Calculated properties

Compound & Space group & System & Functional & Remark & Result \\
\hline
the aqueous cleavage of the Si-N bond of Si(NH2)3-NH2 (a cluster model of silicon nitride) by OH⁻ & - & 3 further explicit waters, etchant at 1 mol/L, associative path & ωB97M-V/C-PCM//B3LYP-D4 & this method missed its lab check; the change with temperature is unreliable; ωB97M-V's Si-N barriers are far below those from measured etch rates & log10 of the per-bond transition state theory rate in s⁻¹ at 80 °C in 1 M etchant 0.4 \\
reaction Al(Me-amd)(C2H5)2* → Al(Me-amd)(C2H5)* + C2H5* on Al-terminated θ-CuAl2(001) & - & Me-amd: N,N'-dimethylacetamidinate & harmonic transition-state theory on optB88-vdW//rev-vdW-DF2 & the same calculation in rev-vdW-DF2 missed its lab check on barriers; the saddle has no imaginary mode on a rigid slab & log10(k$_f$/s⁻¹) at 200 °C 4.5; log10(k$_f$/s⁻¹) at 300 °C 5.7; log10(k$_f$/s⁻¹) at 400 °C 6.5; log10 of the reverse rate coefficient in s⁻¹ per surface site at 300 °C, for unit coverages of the reacting species 3.4; log10 of the reaction probability per incident gas molecule at 300 °C -0.1 \\
OH⁻ attack on SiH(GeH$_3$)F–H (molecular model of SiGe) in water with rupture of the Si–H bond & - & associative attack at 1 molar etchant, with 3 more water molecules included explicitly & ωB97M-V/SMD//B3LYP-D4 & this method missed its lab check; the change with temperature is unreliable; rough, as its top isn't a saddle & Gibbs free energy barrier at 80 °C (largest rise from the reactants or any preceding minimum) 54.0 kJ/mol; log10 of the per-bond transition state theory rate in s⁻¹ at 80 °C in 1 M etchant 4.9 \\
the gas-phase dissociative electron attachment e⁻ + C5F10O → (CF3)2CFCO⁻ (as loosely held pieces) + CF3 & - & parent molecule: perfluoro(3-methyl-2-butanone) & ωB97M-V//ωB97X-D3(BJ) & not checked against measurements & thermodynamic threshold (T = 0 K) 0.86 eV \\
Ge(OH)$_3$-H + H$_2$O$_2$ reaction (Ge–H oxidation, aqueous) & - & 3 additional explicit water molecules, 1 M etchant, stepwise oxidation & PBE0-D3(BJ)/SMD//B3LYP-D4 & this method missed its lab check; ωB97M-V's barriers for Ge and SiGe are far above those from measured etch rates & Gibbs free energy barrier at 25 °C (largest rise from the reactants or any preceding minimum) 124.7 kJ/mol; log10 of the per-bond transition state theory rate in s⁻¹ at 25 °C in 1 M etchant -9.1 \\
amorphous multicomponent oxide with In, Ga and Zn cations in a mole ratio of 1:3:6 & - & Zn atom (bonded to 5 O at 1.91 to 2.27 Å), sample 1, generated by quenching, no defect introduced & r2SCAN with semicore states & such values missed their lab check; a learned potential made the glass & ⁶⁷Zn quadrupolar coupling constant C_Q 22.7 MHz \\
gas-phase DEA reaction RuHF + e⁻ → RuH + F⁻ & - & - & PBE0-D3(BJ)//ωB97X-D3(BJ) & not checked against measurements; a ground state's spin is unsure & thermodynamic threshold (T = 0 K) 1.08 eV \\
single Sn atom on freestanding monolayer 1H-WS$_2$ with one W and three adjacent S atoms removed from the upper face & - & initial adsorption site, atom arriving from below & r2SCAN+rVV10 & this method missed its lab check & vertical displacement from the sheet midplane, upward positive -2.72 Å \\
diamond cubic Si & Fd-3m & Ta on Si's site, charge -1, 2 unpaired electrons, no free-carrier scattering, 1e20 defects/cm³ & PBEsol (partly with r2SCAN force constants) + T-matrix and Boltzmann transport & the same calculation in r2SCAN missed its lab check on dopants that give free carriers; leaves out scattering by the defect's spin or reorientation; from a small supercell, whose images affect the defect strongly & lattice thermal conductivity at 300 K with defect scattering from the mass difference only 52.4 W/m-K; lattice thermal conductivity at 300 K with defect scattering from force-constant changes only 72.8 W/m-K \\
gaseous RhCp(C2H4)(CO) & - & name: carbonyl(cyclopentadienyl)(ethylene)rhodium & r2SCAN-D4//ωB97X-D3(BJ) & not checked against measurements & vertical ionisation energy (VIE) 7.45 eV; AIE 7.15 eV; electron affinity E(optimized neutral) − E(optimized anion) 0.32 eV; negative-ion vertical detachment energy 0.90 eV \\
pristine iridium (111) substrate & - & surface Ir atom (bonded to 9 Ir, and to N and Ti of the adsorbate; 0.2 Å above the adsorbate-free surface's top heavy atom) beside intact adsorbed Ti(NMe2)4, surface coverage 0.98 nm⁻² & PBEsol ΔSCF on r2SCAN+rVV10 geometries & its lab check passed, but had no case like this & Ir 4f7/2 core-level binding energy relative to E$_F$ (calibrated against one experimental peak) 60.66 eV; Ir 4f7/2 CLS relative to the substrate component -0.14 eV \\
amorphous multicomponent oxide with In, Ga and Zn cations in a mole ratio of 1:4:1 & - & Ga atom (bonded to 5 O; 2.60 Å from the defect) at interstitial H (charge +1; as a hydroxyl; nearest metals Ga at 2.4 Å, Ga at 2.5 Å, Ga at 2.6 Å, Ga at 2.6 Å and In at 2.7 Å) & r2SCAN meta-GGA & such values missed their lab check; a learned potential made the glass & gallium-71 quadrupolar coupling C_Q 7.5 MHz; η$_Q$ 0.41 \\